Computed values

the gas-phase dissociative electron attachment e⁻ + Zr(MeCp)2Me → Zr(MeCp)Me + MeCp⁻ was studied in PBE0-D3(BJ)//ωB97X-D3(BJ) (remark: not checked against measurements), where its thermochemical threshold energy at 0 K equals 3.01 eV.
Within r2SCAN-D4//ωB97X-D3(BJ), the electron-induced loss of a singly charged chlorine cation from gas-phase RuH2Cl leaving neutral RuH2 and 2 free electrons (remark: not checked against measurements; a species has a lower, rearranged form) is found to have a thermochemical threshold energy at 0 K of 16.59 eV.
Within PBE0-D3(BJ)//ωB97X-D3(BJ), the gas-phase dissociative ionization e⁻ + Ga(NMe2)3 → Ga(NMe2)2⁺ + NMe2 + 2 e⁻ (remark: not checked against measurements) is found to have a thermochemical threshold energy at 0 K of 9.23 eV.
the gas-phase dissociative electron attachment e⁻ + BMe2(NCO) → BMe(NCO)⁻ + CH3 was studied in r2SCAN-D4//ωB97X-D3(BJ) (remark: not checked against measurements), where its thermochemical threshold energy at 0 K equals 3.67 eV.
Within ωB97M-V//ωB97X-D3(BJ), the electron-induced breakup of a free V(CF3)Cl3 molecule into structurally rearranged V(CF3)Cl2⁺, a neutral chlorine atom and 2 outgoing electrons (remark: not checked against measurements) is found to have a thermochemical threshold energy at 0 K of 11.25 eV.
dissociative electron capture by gaseous GaH(AsH3) to form the GaH⁻ anion and neutral AsH3 was studied in PBE0-D3(BJ)//ωB97X-D3(BJ) (remark: not checked against measurements), where its thermochemical threshold energy at 0 K equals 0.05 eV.
Within ωB97M-V//ωB97X-D3(BJ), the gas-phase dissociative electron attachment e⁻ + Zr(vinyl)(OMe)3 → Zr(OMe)3 + C2H3⁻ (remark: not checked against measurements) is found to have a thermochemical threshold energy at 0 K of 2.74 eV.
Within B2GP-PLYP-D3(BJ)//ωB97X-D3(BJ), the gas-phase dissociative electron attachment e⁻ + ZrH3Cl → ZrH3 + Cl⁻ (remark: not checked against measurements) is found to have a thermochemical threshold energy at 0 K of 1.80 eV.
Within ωB97M-V//ωB97X-D3(BJ), the gas-phase ion-pair formation e⁻ + Al(CH2SiMe3)Cl2 → Al(CH2SiMe3)Cl⁺ (rearranged) + Cl⁻ + e⁻ (remark: not checked against measurements) is found to have a thermochemical threshold energy at 0 K of 7.74 eV.
Within B2GP-PLYP-D3(BJ)//ωB97X-D3(BJ), the gas-phase dissociative ionization e⁻ + Ir(MeCp)(CO) → Ir(CO) + MeCp⁺ + 2 e⁻ (remark: not checked against measurements; a ground state's spin is unsure) is found to have a thermochemical threshold energy at 0 K of 11.15 eV.
the gas-phase dissociative electron attachment e⁻ + SiH3(CH2Ph) → SiH2(CH2Ph) + H⁻ was studied in B2GP-PLYP-D3(BJ)//ωB97X-D3(BJ) (remark: not checked against measurements), where its thermochemical threshold energy at 0 K equals 3.32 eV.
Within PBE0-D3(BJ)//ωB97X-D3(BJ), the loss of I⁻ from SiFBr2I on gas-phase electron attachment to leave neutral SiFBr2 (remark: not checked against measurements) is found to have a thermochemical threshold energy at 0 K of 0.10 eV.
Within CCSD(T)//ωB97X-D3(BJ), the gas-phase dissociative electron attachment e⁻ + CH3Cl → CH3 + Cl⁻ (remark: not checked against measurements) is found to have a thermochemical threshold energy at 0 K of -0.03 eV.
dissociative electron capture by gaseous Hf(SiCl3)Cl3 to form the HfCl3⁻ anion and neutral SiCl3 was studied in PBE0-D3(BJ)//ωB97X-D3(BJ) (remark: not checked against measurements), where its thermochemical threshold energy at 0 K equals 1.52 eV.
Within PBE0-D3(BJ)//ωB97X-D3(BJ), the gas-phase dissociative ionization e⁻ + Hf(OiPr)4 → Hf(OiPr)3⁺ + OiPr + 2 e⁻ (remark: not checked against measurements) is found to have a thermochemical threshold energy at 0 K of 10.67 eV.
Within CCSD(T)//ωB97X-D3(BJ), the gas-phase dissociative ionization e⁻ + SiCl2(OEt) → SiCl(OEt) + Cl⁺ + 2 e⁻ (remark: not checked against measurements) is found to have a thermochemical threshold energy at 0 K of 15.53 eV.
Within r2SCAN-D4//ωB97X-D3(BJ), the loss of F⁻ from OsF5 on gas-phase electron attachment to leave neutral OsF4 (remark: not checked against measurements; a ground state's spin is unsure) is found to have a thermochemical threshold energy at 0 K of 0.21 eV.
dissociative electron capture by gaseous VO(OH) to form the VO⁻ anion and neutral OH was studied in PBE0-D3(BJ)//ωB97X-D3(BJ) (remark: not checked against measurements), where its thermochemical threshold energy at 0 K equals 3.33 eV.
Within PBE0-D3(BJ)//ωB97X-D3(BJ), the gas-phase dissociative electron attachment e⁻ + SnF(NH2)3 → SnF(NH2)2⁻ + NH2 (remark: not checked against measurements) is found to have a thermochemical threshold energy at 0 K of 0.52 eV.
the gas-phase dissociative electron attachment e⁻ + AsEt → As⁻ + C2H5 was studied in PBE0-D3(BJ)//ωB97X-D3(BJ) (remark: not checked against measurements), where its thermochemical threshold energy at 0 K equals 1.48 eV.
Within B2GP-PLYP-D3(BJ)//ωB97X-D3(BJ), the gas-phase dissociative ionization e⁻ + BaMe → Ba + CH3⁺ + 2 e⁻ (remark: not checked against measurements) is found to have a thermochemical threshold energy at 0 K of 11.50 eV.
gas-phase negative ion formation via e⁻ + HfCl3(OAc) → HfCl2(OAc)⁻ + Cl was studied in B2GP-PLYP-D3(BJ)//ωB97X-D3(BJ) (remark: not checked against measurements), where its thermochemical threshold energy at 0 K equals 4.14 eV.
Within CCSD(T)//ωB97X-D3(BJ), the electron-induced dipolar dissociation of gaseous AlCl3(NH3) into Cl⁻ and AlCl2(NH3)⁺ (remark: not checked against measurements) is found to have a thermochemical threshold energy at 0 K of 7.95 eV.
the gas-phase negative-ion formation process MnCl + e⁻ → Cl⁻ + Mn was studied in B2GP-PLYP-D3(BJ)//ωB97X-D3(BJ) (remark: not checked against measurements), where its thermochemical threshold energy at 0 K equals -0.10 eV.